First-principles data

| Crystal | Symmetry | System | Method | Remark | Result |
|---|---|---|---|---|---|
| CsCl-type iron rhodium (110) | - | 8.5 Å thin film | PBE | - | spin polarisation near the Fermi level -65.30 %; largest spin moment on one atom 3.275 μB |
| Cu1 Ni2 (11-20) | P-3m1 | 5.0 Å thin film | PBE | - | spin polarisation near the Fermi level -75.92 %; largest spin moment on one atom 0.648 μB |
| Cr1 Cu1 Fe1 Ni1 (110) | P4mm | 6.9 Å thin film | PBEsol | - | spin polarisation near the Fermi level -24.60 %; largest spin moment on one atom 2.842 μB |
| WMo3Co4 | P-6m2 | Pt substituting for Co (next to 6 Co, 3 Mo and 3 W), 25% Pt | r²SCAN | - | spin polarisation near the Fermi level -17.13 % |
| Mn1 Ni1 P1 | P-62m | Cu_Ni center, with 11.1% copper | LDA | doubtful: the average over energy may be far from the value at the Fermi level itself, and can even change the other way | spin polarisation near the Fermi level -42.85 % |
| Ag | Fm-3m | Co substituting for Ag, 1 in 27 | WC | - | spin polarisation near the Fermi level -27.40 %; net spin moment of the cell 1.314 μB; largest spin moment on one atom 1.719 μB |
| orthorhombic iron tetraboride (010) | - | 5.3 Å thin film | PBEsol | - | spin polarisation near the Fermi level -28.31 % |
| Cr1 N5 Nb4 | I4/mmm | - | PBEsol | not the ground state | spin polarisation near the Fermi level 7.20 %; largest spin moment on one atom 2.204 μB |
| Fe2AlB2 MAB phase | - | C_B center, with 25% carbon | LDA | - | spin polarisation near the Fermi level -33.67 %; net spin moment of the cell 5.604 μB; largest spin moment on one atom 1.469 μB |
| Fe1 Ni1 (11-20) | P-6m2 | 6.2 Å thin film | PBEsol | doubtful | spin polarisation near the Fermi level -67.00 % |
| NiPd | P4mm | - | LDA | doubtful: the average over energy may be far from the value at the Fermi level itself, and can even change the other way | spin polarisation near the Fermi level -54.26 % |
| HfTa2Si6 | - | (001) film, about 13 Å thick ({0001} on the underlying hexagonal axes), with V for the outermost Si | PBE | - | spin polarisation near the Fermi level -12.54 %; largest spin moment on one atom 0.741 μB |
| L11 NiCu (10-10) | R-3m | 5.7 Å thin film | PBEsol | doubtful | spin polarisation near the Fermi level -40.29 % |
| Ce1 Cu2 Ge1 Si1 (100) | I4mm | 4.1 Å thin film | PBE | - | spin polarisation near the Fermi level 72.74 %; largest spin moment on one atom 0.867 μB |
| Co2 Cr1 Si1 | Fm-3m | Sn_Si center, substituted fraction x = 1/8 | PBE | doubtful: the average over energy may be far from the value at the Fermi level itself, and can even change the other way | spin polarisation near the Fermi level 78.18 % |
| Ce1 O1 P1 Ru1 | P4/nmm | - | PBE | - | spin polarisation near the Fermi level 71.92 %; largest spin moment on one atom 0.580 μB |
| L12 Fe3Pt (111) | Pm-3m | 8.6 Å thin film | LDA (VWN) | - | spin polarisation near the Fermi level -65.83 %; largest spin moment on one atom 2.813 μB |
| Au1 Mn1 | Pm-3m | Cr_Mn center, substituted fraction x = 1/16 | PBEsol | not the ground state | spin polarisation near the Fermi level -40.71 %; largest spin moment on one atom 3.823 μB |
| Fe1 Ge4 Mn1 (100) | I422 | 5.9 Å thin film | PBE | doubtful | spin polarisation near the Fermi level -35.73 % |
| Hf1 Mo1 N2 | P-6m2 | Cr_Mo center, substituted fraction x = 1/9 | PBEsol | - | spin polarisation near the Fermi level 6.95 % |
| Fe1 Pd3 (110) | Pmmm | 4.5 Å thin film | PBE | doubtful | spin polarisation near the Fermi level -47.92 % |
| güggenite (MgCu2O3) | - | (010) surface plane, 14.3 Å thin film | PBE | doubtful | spin polarisation near the Fermi level -9.99 % |
| cubic CoZrF6 | Fm-3m | - | r²SCAN | - | spin polarisation near the Fermi level -100 %; largest spin moment on one atom 2.635 μB |
| CoAgAl2 | P4/mmm | (110) surface, 4.0 Å film | LDA | doubtful | spin polarisation near the Fermi level -5.57 % |